Computed values

We ran RPBE on a Si dangling bond (backed by three C) near the interface of SiO2 on the polar faces of 4H-SiC (0.8 Å into the 4H-SiC from interface 1, the Si face, (0001), of 4H-SiC against SiO2, total charge 0, reaction: Si-H + NH3 → Si-NH2 + H2) (remark: one path at one site in one model; the bonds that change differ from those named; not checked against measurements) and found that its initial-state energy EIS referenced to the isolated neutral passivated dangling bond and NH3(g) is 1.04 eV and its ΔE of the final state (reference: passivated site alone at q = 0 and free NH3) is 1.09 eV.

We ran HSE06 hybrid DFT on a Si dangling bond back-bonded to three N atoms near the interface of Si3N4 on the polar faces of GaN (1.0 Å into the amorphous Si3N4 from interface 2, the N face, (000-1), of GaN against Si3N4, total charge 0, reaction: Si-H + NH3 → Si-NH2 + H2) (remark: one path at one site in one model; not checked against measurements) and found that its initial-state energy EIS referenced to the isolated neutral passivated dangling bond and NH3(g) is 0.41 eV, its transition-state energy ETS referenced to the isolated neutral passivated dangling bond and NH3(g) is 2.53 eV and its ΔE of the final state (reference: passivated site alone at q = 0 and free NH3) is 1.29 eV.

We ran r2SCAN+rVV10 on a Si dangling bond (backed by three Si, a model of the Pb1 centre) near the interface of SiO2 layer on Si(001) (0.6 Å into the Si from interface 2, total charge 0, reaction: Si-H + NH3 → Si-NH2 + H2) (remark: one path at one site in one model; an end point may not be fully relaxed; the path dips below its start; not checked against measurements) and found that its initial-state energy EIS referenced to the isolated neutral passivated dangling bond and NH3(g) is 0.65 eV.